* NiPd$_{2}$Be$_{3}$ (P4/mmm, no. 123): DFT-r2SCAN phonon-limited resistivity at room temperature along the most conductive direction (r2SCAN) 7.15 μΩ cm, resistivity ratio of the least conductive to the most conductive direction at the r2SCAN level 1.47, electrical resistivity due to phonon scattering at 77 K, calculated with Ziman's formula and the r2SCAN functional 0.95 μΩ cm, phonon-limited temperature coefficient of resistivity α (300 K) 0.41 % per K, r2SCAN Drude scattering time τ at room temperature 17.1 fs, r2SCAN plasma frequency 5.98 eV
* cubic CsGeCl$_{3}$ (Pm$\bar{3}$m, no. 221): time-dependent LDA main EELS peak energy (TDDFT) 20.5 eV
* TiO(SeO$_{4}$) (P2$_{1}$/c, no. 14): r²SCAN+rVV10 average volume per atom 13 Å³ per atom
* RbClF (I4/mmm, no. 139): r²SCAN+rVV10 net magnetic moment μ 0.0 μB/atom
* K$_{2}$TlTaS$_{4}$ (Cmc2$_{1}$, no. 36): r²SCAN+rVV10 ΔH$_{f}$ -1.2 eV/atom
* BaPbZr2O6 (Amm2): DFT-HSE06 high-frequency dielectric constant 4.67, wavenumber of the lowest optical phonon at the Γ point -35 cm-1, highest Γ-point phonon frequency including LO–TO splitting 726 cm-1
* RaTl$_{2}$Bi$_{2}$Se$_{2}$ (R$\bar{3}$m, no. 166): r²SCAN+rVV10 ΔH$_{f}$ -0.8 eV/atom
* B2 YbZn (Pm$\bar{3}$m, no. 221): DFT-PBEsol fully quasi-harmonic average linear thermal expansivity at room temperature using the PBEsol functional 18.1 ×10⁻⁶ K⁻¹, degree of compensation of positive thermal expansion by NTE modes at room temperature, calculated with PBEsol 1 %, magnitude of (∂P/∂T)_V at room temperature from PBEsol 2.47 MPa/K
* TlTaSe$_{2}$ (P6$_{3}$/mmc, no. 194): DFT-PBEsol ratio of the largest to the smallest principal resistivity 1.02, smallest principal value of the phonon-limited resistivity tensor at room temperature 119.36 μΩ cm, resistivity of a square wire of width 8 nm at room temperature 153.1 μΩ cm
* NaNbTeS (P2$_{1}$/m, no. 11): DFT-r2SCAN average volume per atom 22 Å³ per atom
* CHPO (Pmn2$_{1}$, no. 31): the Bethe-Salpeter equation (on r²SCAN's bands) lowest singlet exciton binding energy from the Bethe–Salpeter equation 0.470 eV, energy offset ΔE of the lowest optically bright exciton from the lowest singlet state 112 meV, total oscillator strength of the lowest bright exciton 0.58 per nm³, oscillator strength of the first bright exciton along its strongest polarization direction 1.7 per nm³, exciton singlet–triplet splitting 43.1 meV
* RbNbS$_{3}$ (Cmc2$_{1}$, no. 36): G₀W₀@r²SCAN (with r²SCAN's spin-orbit coupling added) calculated G0W0+SOC direct band gap 1.63 eV, calculated G₀W₀+SOC gap difference E$_{g}$(direct) − E$_{g}$(fundamental) 0.00 eV